Calculated properties

## Cd2SnO4, (010) film, about 10 Å thick, with Ge for the outermost Cd
PBEsol+U results
calculated band gap: 1.51 eV